When C6H5NO3 in P2_1/m (under 1 GPa pressure) is calculated with HSE06+D3, the longest C bond length in the first coordination shell is 1.494 angstrom and the ΔV/V0 is -6.086 %.

We ran r2SCAN+D3(BJ) on α-tetrathiafulvalene (C6H4S4) in P21/c (at 1.5 GPa) and found that its longest C bond length in the first coordination shell is 1.349 angstrom and its ΔV/V0 is -8.431 %.